Simulation summary

Within HSE, Ni on Mg's site in Mg2C [Fm-3m] is found to have a (3+/2+) defect level above the top of the valence band of 0.21 eV, a (3+/2+) defect level below the bottom of the conduction band of 1.19 eV, a (2+/0) defect level above the top of the valence band of 0.35 eV, a (2+/0) defect level below the bottom of the conduction band of 1.05 eV, a (0/-) defect level above the top of the valence band of 0.60 eV and a (0/-) defect level below the bottom of the conduction band of 0.80 eV. A Mg(Ga) center in CdGa4P4S [R3m, rhombohedral] (Wyckoff position 3a (0, 0, 0.59)) was studied in HSE, where its (0/-) defect level above the top of the valence band equals 0.06 eV and its (0/-) defect level below the bottom of the conduction band equals 2.30 eV. Within r2SCAN with HSE06 band edges, O vacancy in CaLu2O4 [Pnma] (site 4c at 0.49 0.25 0.29) (remark: further charges may be stable) is found to have a N_unpaired (q = +2) of 0.00, a N_unpaired (q = +1) of 1 and a N_unpaired (q = 0) of 0.00. The (11-20) surface of CrF3 [R-3c] (ending in 2 F over F) was studied in r2SCAN+U, where its surface relaxation Δz of the outer F atoms (relative to the slab center, outward positive) equals 0.24 Å. Within r2SCAN+rVV10 with HSE06 band edges, SrMg2As2 [P-3m1, trigonal] is found to have a p-type pinning energy E_pin(p) − E_VBM of -0.24 eV and an n-type pinning energy below the conduction band minimum of -0.40 eV. Within HSE, a v(Si)-C(Si) pair in zincblende Si0.5Ge0.5 [F-43m, cubic] (modeled as an ordered alloy) (remark: C_Si–v_Si(-2) can rearrange into a lower defect; C_Si–v_Si can rearrange into a lower defect; another spin is within 0.1 eV) is found to have a total spin moment for q = -2 of 0 Bohr magnetons. Within r2SCAN with HSE06 band edges, a F(O) center in AgSnO(AsO4) [C2/c, monoclinic] (4e site (0, 0.08, 0.25), in equilibrium with the decomposition products of the host) is found to have an E_form (EF at midgap) of 0.11 eV. A Ca(Mg) center in CaMgSi2O6 [C2/c, monoclinic] was studied in DD-RSH-CAM, where its (+/0) defect level above the top of the valence band equals 2.20 eV and its (+/0) defect level below the bottom of the conduction band equals 6.85 eV.